First-principles data

Cd4SbAsBr2 [I-4] by PBEsol → atomic volume 32.2 Å^3/atom
Cd₄Hg₂S₄TeSe [P1] by r2SCAN → atomic volume 27.6 Å^3/atom